First-principles data

Q: What does r²SCAN shifted to the HSE06 gap give for CsBiCr2O8 [P-3]?
A: The n_∞ is 2.06, the high-frequency relative permittivity is 4.26, the optical constant n at 589 nm is 2.18, the birefringence Δn at long wavelengths is 0.002, the birefringence value (Δn) at λ = 589 nm is 0.031 and the V-number is 11.

When Bi2O3 (P21/c) is measured, the refractive index is 2.45 (at 589 nm).
Q: What does r²SCAN+rVV10 shifted to the HSE06 gap give for Bi2O3 [Pbcn]?
A: The n_∞ is 2.35, the high-frequency relative permittivity is 5.52, the optical constant n at 589 nm is 2.46, the birefringence Δn at long wavelengths is 0.146, the birefringence value (Δn) at λ = 589 nm is 0.169 and the V-number is 17.